Computed values

crystal; space group; method; screening wave vector [Å⁻¹]
Al1 B2 Bi1 O6; R-3; a fit to the RPA's screening (on r2SCAN's bands); 1.42